Q: What does HSE06 hybrid DFT give for B hopping along Si⁰-Si³⁺-S(for O) at a Si(110)/SiO2 interface, model F (entry 1: Si-Si 2.39 Å, Si-O-Si 120°) at -3.0% strain with charge +1 (remark: the structure didn't stay intact)?
A: The net energy change on hopping is -0.160 eV.

Q: What does r²SCAN (our DFT code, on a learned potential's structure) give for a Σ17(530) grain boundary in Mo with S at interstitial site 1 and O at interstitial site 3?
A: The area-specific resistance is 1.281 fΩ m².

Task: estimate the HSE06 hybrid DFT result for S migration along the Si⁰–Si²⁺–O path at the Si(001)/SiO₂ interface (model B, entry 20, Si–Si bond length 2.36 Å, Si–O–Si bond angle 142°).
Answer: defect formation energy relative to the atom in c-Si -1.20 eV

Task: estimate the HSE06+SOC result for substitutional Sn on Si site 2 (3 Hf and 3 Si neighbors) in layer 1 of the a-Hf₀.₅₀Si₀.₅₀/Si interface (sample 3).
Answer: dopant segregation energy referenced to the bulk 0.13 eV and ΔΦBn 0.123 eV

Task: estimate the r2SCAN meta-GGA result for a (112̄1) grain boundary in Ru with interstitial S at sites 1 and 2 and substitutional S at the loose site.
Answer: E_seg per defect -1.86 eV and excess volume 2.00 Å

Q: What does HSE06 (VASP, on relaxed structures, repeats: 2x1x1, spin orbit: False) give for As hopping along Si²⁺-O-Si⁴⁺ at a rough Si(001)/SiO2 interface (across 15: Si-O-Si 142°)?
A: The defect formation energy relative to the atom in c-Si is 1.67 eV.

Task: estimate the r2SCAN meta-GGA result for a Σ3(111) GB in Cu with S segregated to the large-volume substitutional site in a 4-fold supercell.
Answer: E_seg per defect 0.0600 eV, specific grain-boundary energy 0.0800 J m⁻² and excess volume 0.527 Å

Task: estimate the ωB97M-V (PySCF, def2-TZVPD) result for the insertion of CF(OH) into H3Si-NH2.
Answer: complex binding energy -61.13 kJ/mol

Task: estimate the RPA (GPAW, free layers: 2, layers: 4) result for oxygen on Pt(111) at +2.5% strain.
Answer: adsorption energy of oxygen at a coverage of 1/4 ML -1.33 eV and differential O adsorption energy from 1/4 to 1/2 ML -0.91 eV

Task: estimate the r²SCAN (our DFT code, on a learned potential's structure, coarse mesh) result for the Σ = 11 (332) boundary in molybdenum.
Answer: specific grain-boundary energy 1.904 J m⁻²

Q: What does a tunnelling model on HSE06+SOC give for substitutional P on Si site 1 (2 Pt and 2 Si neighbors) in layer 1 of the a-Pt₀.₅₀Si₀.₅₀/Si interface (sample 2)?
A: The log10 of the specific contact resistance in Ω cm² is -8.55.

Q: What does r2SCAN meta-GGA give for the P-for-Si substitution at plane 4, site 2 (4-fold coordinated by Si) in a-Co₀.₅₀Si₀.₅₀-on-Si contact sample 1?
A: The V_doped − V_undoped is -1.22 Å3, the residual energy after dopant removal is 0.00041 eV and the absolute value of the volume change that persists after the dopant is removed is 0.27 Å3.